DFT results

crystal, symmetry, system, functional, remark, result
bcc V, -, "substitutional As, on 1 of 32 sublattice sites", DFT-PBEsol, -, substitutional energy -1.48 eV
CuPY(11-20), P-6m2, 11.7 Å thick film, DFT-PBEsol, doubtful, density of states within about 0.2 eV of the Fermi energy 0.599 states/eV per atom